First-principles data

CeRbCs2Cl6 (space group Fm-3m, no. 225); r2SCAN+U; distance to the next valence band of its spin: 2.46 eV; distance to the valence top of the other spin: 2.47 eV
K3TlMn2Br8 (space group P-3m1); r2SCAN+U+rVV10; distance to the next valence band of its spin: 0.30 eV
CuP2O6 (space group C2/c, no. 15); DFT-r2SCAN; distance to the next valence band of its spin: 0.24 eV
InCrMo2O8 (space group P-3m1); r2SCAN+U; distance to the next valence band of its spin: 0.05 eV
VAl2S4 (space group C2/m, no. 12); DFT-r2SCAN; distance to the next valence band of its spin: 0.12 eV
Ir3Sr2O8 (space group C2/m, no. 12); DFT-r2SCAN; distance to the next valence band of its spin: 0.16 eV
PuMg3N4 (space group P2/c, no. 13); DFT-r2SCAN; distance to the next valence band of its spin: 0.00 eV
CeLiCs2Cl6 (space group Fm-3m, no. 225); r2SCAN+U; distance to the next valence band of its spin: 2.09 eV; distance to the valence top of the other spin: 2.11 eV
MnZnPr2O6 (space group C2/m, no. 12); r2SCAN+U; distance to the next valence band of its spin: 0.02 eV
FeNaRbBr4 (space group P21, no. 4); r2SCAN+U+rVV10; distance to the next valence band of its spin: 0.38 eV
PuCu2Ag3O6 (space group C2/m, no. 12); DFT-r2SCAN; distance to the next valence band of its spin: 0.14 eV
FeTi3Sb2P6O24 (space group R3, no. 146); r2SCAN+U; distance to the next valence band of its spin: 0.03 eV; distance to the valence top of the other spin: 0.45 eV